1. (2×1) phase of H-covered Si(001), reaction AsH3(g) + H* → AsH2* + H2(g) (exchange with a surface group; the two bonds swap partners) at a surface Ge atom next to Ge, 2.36 nm² surface cell: r2SCAN+rVV10 zero-point correction to the activation barrier (from the adsorbed state) -0.06 eV, zero-point correction to the transition-state energy (relative to the separated reactants) -0.03 eV, zero-point correction to the adsorption energy before reaction 0.03 eV, zero-point correction to the reaction energy (from the separated reactants to the separated products) -0.09 eV
2. amorphous SiO2 presenting 1.4 free OH per nm², ligand transfer O* + TiF4 → O-TiF3* + F*, which hands F to a top Si atom (originally bonded to 4 O), 1.45 nm² surface cell: r2SCAN+rVV10 (remark: one patch of a glass that a learned potential made; the site is in a strained three-membered ring; the surface is metastable, as it has a lower form) zero-point correction to the activation barrier (from the adsorbed state) 0.01 eV, zero-point correction to the transition-state energy (relative to the separated reactants) 0.05 eV, zero-point correction to the adsorption energy before reaction 0.03 eV, zero-point correction to the reaction energy (from the separated reactants to the product) 0.07 eV
3. Si(100)-(2×1), with one H on each dimer atom, reaction Si-H* + MoCl5 → Si-MoCl4* + HCl (ligand exchange on a hydrogen-ended surface), 1.18 nm² cell: r2SCAN+rVV10 zero-point correction to the activation barrier (from the adsorbed state) -0.07 eV, zero-point correction to the transition-state energy (relative to the separated reactants) -0.07 eV, zero-point correction to the adsorption energy before reaction 0.01 eV, zero-point correction to the reaction energy (from the separated reactants to the separated products) -0.04 eV
4. hydroxylated (0001) surface of α-Al2O3 with a bridging OH density of 15.3 nm⁻², reaction O-H* + RuCp2 → O-Ru(C5H5)* + CpH (first ligand exchange), 1.37 nm² surface cell: r2SCAN+rVV10 zero-point correction to the activation barrier (from the adsorbed state) -0.06 eV, zero-point correction to the transition-state energy (relative to the separated reactants) -0.04 eV, zero-point correction to the adsorption energy before reaction 0.02 eV, zero-point correction to the reaction energy (from the separated reactants to the separated products) -0.08 eV
5. Ge(100)-2×1 with the dangling bond of every dimer atom saturated by one Cl, etch step (*Ge)2(*GeCl)GeCl + H2O(g) → (*Ge)2GeCl(OH) + *GeHCl (H2O breaking the Ge-Ge dimer bond), 1.28 nm² surface cell: r2SCAN+rVV10 zero-point correction to the activation barrier (from the adsorbed state) -0.12 eV, zero-point correction to the transition-state energy (relative to the separated reactants) -0.05 eV, zero-point correction to the adsorption energy before reaction 0.07 eV, zero-point correction to the reaction energy (from the separated reactants to the product) 0.00 eV
6. β-phase Si3N4(0001) with surface group densities of 6.0 nm⁻² (NH2) and 6.0 nm⁻² (NH), reaction N-AlMeCl* + NH3 → N-AlCl(NH2)* + CH4 (co-reactant's ligand exchange; following N-H* + AlMe2Cl → N-AlMeCl* + CH4; the grafted Al is bonded to one N and two NH2 of the surface), 1.50 nm² surface cell: r2SCAN+rVV10 zero-point correction to the activation barrier (from the adsorbed state) -0.12 eV, zero-point correction to the transition-state energy (relative to the separated reactants) -0.05 eV, zero-point correction to the adsorption energy before reaction 0.07 eV, zero-point correction to the reaction energy (from the separated reactants to the separated products) 0.01 eV